T′-phase Sm$_{2}$CuO$_{4}$ by HSE06 (remark: 4f moments left out) → sizes of the largest moments within atomic spheres (Cu) 0.66 μB
GaAl$_{2}$Te$_{3}$ [#12] by r2SCAN+rVV10 shifted to the HSE06 gap → calculated onset above band gap 0.37 eV, onset of direct absorption at 10 per μm 3.08 eV, direct absorption at 589 nm 0.36 per μm, efficiency of an ideal solar cell 0.5 μm thick by direct absorption 15.1 %